First-principles data

rearranged form of amorphous Si3N4 with NH2 and NH, one impact of a neutral 5 eV O atom, incident along the normal, on a line that passes 1.12 Å from N 4.2 Å below the top and 0.41 Å from Si 5.2 Å below the top, slab at 0 K | r2SCAN molecular dynamics (remark: not checked against measurements; one trajectory, not a mean; a learned potential made the glass) | relaxed depth d of the O that remains, measured down from the host's highest atom 4.0 Å | number of the slab's bonds left broken between the atoms that remain, after relaxing 1 | number of bonds created between the surviving slab atoms after relaxation 0.00